Simulation summary

Calculations on rhombohedral V4MoSe10 in R3m with r2SCAN+rVV10 yield a shortest V–Se bond length of 2.49 Å and a shortest Mo–Se bond length of 2.53 Å.

Calculations on tetragonal MgO in P4_2/mnm with r²SCAN yield a shortest Mg–O bond length of 1.95 Å.

With r²SCAN, we obtain for orthorhombic Ti5Ga2As2 in Cmce a Ga–Ga nearest-neighbor distance of 2.51 Å and a shortest Ti–As bond length of 2.59 Å.

Calculations on monoclinic Mn2Nb2O7 in C2/m with r2SCAN+U yield a shortest Nb–O bond length of 1.83 Å and a shortest Mn–O bond length of 2.09 Å.

With r²SCAN, we obtain for rhombohedral AlRhF6 in R-3 a shortest Al–F bond length of 1.81 Å and a shortest Rh–F bond length of 1.98 Å.

With r²SCAN, we obtain for Sc2Sn3Bi in I41/amd a Sn–Sn nearest-neighbor distance of 2.94 Å, a shortest Sn–Bi bond length of 3.05 Å and a shortest Sc–Sn bond length of 3.10 Å.

With r²SCAN, we obtain for La3Ir2Zn in Pnma a shortest Ir–Zn bond length of 2.58 Å and a shortest La–Ir bond length of 2.82 Å.

Calculations on triclinic C15H7F3N2OS in P-1 with r2SCAN+rVV10 yield a shortest C–H bond length of 1.08 Å, a shortest C–N bond length of 1.16 Å, a shortest C–F bond length of 1.34 Å, a shortest C–O bond length of 1.35 Å, a C–C nearest-neighbor distance of 1.38 Å and a shortest C–S bond length of 1.78 Å.

Calculations on orthorhombic CuZn5 in Amm2 with r²SCAN yield a shortest Cu–Zn bond length of 2.60 Å and a Zn–Zn nearest-neighbor distance of 2.61 Å.

Calculations on BaPb2HgF8 in Pmmm with r²SCAN yield a shortest Hg–F bond length of 2.38 Å, a shortest Pb–F bond length of 2.49 Å and a shortest Ba–F bond length of 2.61 Å.

With r²SCAN, we obtain for tetragonal RaHg2F8 in I422 a shortest Hg–F bond length of 2.05 Å and a shortest Ra–F bond length of 2.75 Å.

Calculations on monoclinic La2CuGeN in P2_1/m with r²SCAN yield a shortest Cu–N bond length of 1.95 Å, a shortest La–N bond length of 2.36 Å and a shortest Cu–Ge bond length of 2.44 Å.

With r2SCAN+rVV10, we obtain for hexagonal CsCeSe2 in P6_3/mmc a shortest Ce–Se bond length of 3.00 Å and a shortest Cs–Se bond length of 3.61 Å.

Calculations on orthorhombic La2Ni5Cu5 in Pmmm with r²SCAN yield a shortest Ni–Cu bond length of 2.45 Å, a Cu–Cu nearest-neighbor distance of 2.47 Å and a shortest La–Cu bond length of 2.88 Å.

Calculations on GdPoI in Pmmn with r2SCAN+rVV10 yield a shortest Gd–I bond length of 3.06 Å and a shortest Gd–Po bond length of 3.15 Å.

With r²SCAN, we obtain for trigonal RbTlPuF6 in P-31c a shortest Pu–F bond length of 2.16 Å, a shortest Tl–F bond length of 2.79 Å and a shortest Rb–F bond length of 2.85 Å.